Calculations on the H_Mo defect 3.1 Å beneath the Si-terminated surface of tetragonal MoSi2(112) (H sits at the side of the vacancy, whose formation is included) with rev-vdW-DF2 (remark: this method missed its lab check on pure metals) yield a substitution energy (H taken from gaseous ½ H2, Mo returned to solid Mo) of 3.35 eV and an energy change on moving the impurity to this site from an equivalent site 5.0 Å below the surface of -0.50 eV.